## aluminum nitride AlN, Ir-on-Al substitution, charge -2, spin 1, about C3v symmetry, nucleus: N with 4 Al at 1.87 to 1.92 Å, 3.44 Å from the atom with the most spin, mean of 6 alike
PBEsol on HSE06 geometries results
isotropic part of the nitrogen-14 hyperfine tensor: 0.77 MHz
nitrogen-14 anisotropic hyperfine parameter (A∥ − a)/2: 0.28 MHz
¹⁴N quadrupole coupling constant e²qQ/h: -0.16 MHz
net unpaired spin inside the atomic Voronoi polyhedron: 0.011 electrons

## wurtzite GaN [P63mc], Ca on Ga's site next to Mg on Ga's site, charge 0, spin 1, about C1 symmetry, nucleus: N with 2 Ga at 1.93 Å, 1 Mg at 2.09 Å and 1 Ca at 2.23 Å, with the most spin
hybrid DFT (HSE06) results
isotropic part of the nitrogen-14 hyperfine tensor: 12.2 MHz
nitrogen-14 anisotropic hyperfine parameter (A∥ − a)/2: 18.4 MHz
¹⁴N quadrupole coupling constant e²qQ/h: 4.85 MHz
EFG asymmetry parameter η: 0.47
net unpaired spin inside the atomic Voronoi polyhedron: 0.796 electrons
integrated s spin density inside the atomic PAW sphere: 0.019 electrons